r²SCAN and HSE06 predicts that pyrite-type palladium(II) fluoride has a strongest infrared line of 348 cm-1, a strongest infrared line's intensity of 436 km/mol, a total infrared intensity of 689 km/mol and a highest polar longitudinal frequency of 460 cm-1.
r²SCAN+rVV10 predicts that tetragonal CsAuBr3 perovskite (space group I4/mmm, no. 139) (temperature: 300 K) has a lattice thermal conductivity of 0.37 W/(m K), an isotopically pure lattice thermal conductivity of 0.37 W/(m K), a lattice thermal conductivity in 100 nm grains of 0.34 W/(m K), a lattice thermal diffusivity of 0.30 mm²/s, an isochoric heat capacity of 1.22 MJ/(m³ K) and a heat capacity weighted anharmonic linewidth percent of frequency of 7.4.